Pd2NiAu (R-3m), (11-20) surface plane, 6.9 Å thick / AM05 / density of states within about 0.2 eV of the Fermi energy 1.502 states/eV per atom / spin polarisation of the electronic states near the Fermi level -69.87 % / largest single-site spin moment (m_max) 0.911 μ_B